Cd substituting for Sn in Pd2AuSn (P4/mmm) (1 in 8) was studied in PBEsol, where its energy of substitution equals -0.27 eV.